## NbS2 (P63/mmc), sheet, 1 layer
DFT-PBEsol results
near-Fermi-level density of states (DOS, window half-width ≈ 0.2 eV): 0.849 states/eV per atom

## YbSi (Cmcm)
DFT-PBEsol results
remark: doubtful: two programs disagree under PBEsol
near-Fermi-level density of states (DOS, window half-width ≈ 0.2 eV): 0.409 states/eV per atom
average Fermi velocity: 3.784 10⁵ m/s

## B33 ZrNi, (001)-oriented surface, 10.2 Å film
DFT-PBEsol results
near-Fermi-level density of states (DOS, window half-width ≈ 0.2 eV): 0.870 states/eV per atom

## CV₂ (P3̄m1)
DFT-PBEsol results
near-Fermi-level density of states (DOS, window half-width ≈ 0.2 eV): 0.549 states/eV per atom
average Fermi velocity: 2.136 10⁵ m/s

## Mg₃Au (P6₃/mmc), (0001)-oriented surface, 12.8 Å film
AM05 results
near-Fermi-level density of states (DOS, window half-width ≈ 0.2 eV): 0.343 states/eV per atom

## Fe₂O₃ (R3̄c)
DFT-PBEsol results
near-Fermi-level density of states (DOS, window half-width ≈ 0.2 eV): 1.071 states/eV per atom
degree of spin polarisation around E_F: -32.56 %
maximum local spin moment: 1.468 μ_B
measured: ordered moment = 4.9 μB (α, for Fe, 4.2 K)

## IrNiSi₂ (Pmm2), (110)-oriented surface, 8.9 Å film
DFT-PBEsol results
near-Fermi-level density of states (DOS, window half-width ≈ 0.2 eV): 0.321 states/eV per atom

## BaSi2 (P6/mmm), (11-20) surface, 4.1 Å film
DFT (LDA) results
near-Fermi-level density of states (DOS, window half-width ≈ 0.2 eV): 0.392 states/eV per atom

## Co₂NiSi₆ (I4/mmm), (100)-oriented surface, 7.5 Å film
DFT-PBEsol results
near-Fermi-level density of states (DOS, window half-width ≈ 0.2 eV): 0.524 states/eV per atom

## Nb, slab cut parallel to the (001) plane, about 10 Å thick, with Ta for the outermost Nb
DFT (LDA) results
near-Fermi-level density of states (DOS, window half-width ≈ 0.2 eV): 0.896 states/eV per atom

## InBi (P4/nmm)
PW91 results
near-Fermi-level density of states (DOS, window half-width ≈ 0.2 eV): 0.264 states/eV per atom

## CuAu-type NaBi, (110)-oriented surface, 7.3 Å film
DFT-PBE results
near-Fermi-level density of states (DOS, window half-width ≈ 0.2 eV): 0.925 states/eV per atom

## TiSnSe4 (Pmn21), sheet, 1 layer
rev-vdW-DF2 results
near-Fermi-level density of states (DOS, window half-width ≈ 0.2 eV): 0.240 states/eV per atom

## B2 LuAu (Pm-3m)
DFT-r2SCAN results
near-Fermi-level density of states (DOS, window half-width ≈ 0.2 eV): 0.459 states/eV per atom
average Fermi velocity: 7.843 10⁵ m/s

## Pd₃Zn (P6₃/mmc), (0001)-oriented surface, 9.0 Å film
DFT-PBEsol results
near-Fermi-level density of states (DOS, window half-width ≈ 0.2 eV): 1.078 states/eV per atom

## CoTi, slab cut parallel to the (110) plane, about 8 Å thick, with Pt for the outermost Ti
DFT (LDA) results
near-Fermi-level density of states (DOS, window half-width ≈ 0.2 eV): 1.435 states/eV per atom
degree of spin polarisation around E_F: -55.19 %
maximum local spin moment: 1.399 μ_B

## TaMoN (P4/nmm), (100)-oriented surface, 6.1 Å film
DFT-PBEsol results
near-Fermi-level density of states (DOS, window half-width ≈ 0.2 eV): 0.684 states/eV per atom

## LaPd2Ge2 (I4/mmm), (100) surface, 6.5 Å film
DFT-PBE results
near-Fermi-level density of states (DOS, window half-width ≈ 0.2 eV): 0.871 states/eV per atom

## C54-TiSi₂, (001)-oriented surface, 8.6 Å film
DFT (LDA) results
near-Fermi-level density of states (DOS, window half-width ≈ 0.2 eV): 0.716 states/eV per atom

## beta-tin-type InSb (I-4m2), (100) surface, 5.8 Å film
DFT (LDA) results
near-Fermi-level density of states (DOS, window half-width ≈ 0.2 eV): 0.388 states/eV per atom

## LiRhAl₂ (Fm3̄m), (110)-oriented surface, 10.6 Å film
DFT-PBE results
near-Fermi-level density of states (DOS, window half-width ≈ 0.2 eV): 0.421 states/eV per atom

## CoPd (P6̄m2), (112̄0)-oriented surface, 5.3 Å film
DFT-PBEsol results
near-Fermi-level density of states (DOS, window half-width ≈ 0.2 eV): 1.397 states/eV per atom
degree of spin polarisation around E_F: -78.39 %
maximum local spin moment: 2.024 μ_B

## CuAl (P4/mmm), (110) surface, 8.2 Å film
revPBE results
near-Fermi-level density of states (DOS, window half-width ≈ 0.2 eV): 0.384 states/eV per atom

## Cu, slab cut parallel to the (111) plane, about 10 Å thick, with In for the outermost Cu
DFT-PBEsol results
near-Fermi-level density of states (DOS, window half-width ≈ 0.2 eV): 0.293 states/eV per atom

## CoAl (R-3m), (10-10) surface, 5.4 Å film
DFT-PBE results
near-Fermi-level density of states (DOS, window half-width ≈ 0.2 eV): 0.874 states/eV per atom
degree of spin polarisation around E_F: -29.49 %
maximum local spin moment: 1.357 μ_B

## Cd (I4/mmm), (001) surface, 13.1 Å film
DFT-PBEsol results
near-Fermi-level density of states (DOS, window half-width ≈ 0.2 eV): 0.444 states/eV per atom

## Mo2Cr (I4/mmm), (110) surface, 8.7 Å film
rVV10 results
remark: doubtful
near-Fermi-level density of states (DOS, window half-width ≈ 0.2 eV): 1.042 states/eV per atom

## MnFe₂ (Fmmm), (001)-oriented surface, 5.9 Å film
DFT-PBEsol results
near-Fermi-level density of states (DOS, window half-width ≈ 0.2 eV): 1.416 states/eV per atom
degree of spin polarisation around E_F: 16.83 %
maximum local spin moment: 2.085 μ_B

## ullmannite (NiSbS), (001)-oriented surface, 5.9 Å film
DFT-r2SCAN results
near-Fermi-level density of states (DOS, window half-width ≈ 0.2 eV): 0.587 states/eV per atom

## BeFeCoSi (F4̄3m), (110)-oriented surface, 3.8 Å film
DFT (LDA) results
remark: doubtful
near-Fermi-level density of states (DOS, window half-width ≈ 0.2 eV): 1.582 states/eV per atom

## SnBi (I4̄m2), (100)-oriented surface, 9.3 Å film
DFT-PBEsol results
near-Fermi-level density of states (DOS, window half-width ≈ 0.2 eV): 0.487 states/eV per atom

## PdNi₅, slab cut parallel to the (100) plane, about 8 Å thick ({110} on the underlying cubic axes), with Co for the outermost Ni
DFT-PBE results
near-Fermi-level density of states (DOS, window half-width ≈ 0.2 eV): 1.304 states/eV per atom
degree of spin polarisation around E_F: -77.20 %
maximum local spin moment: 1.949 μ_B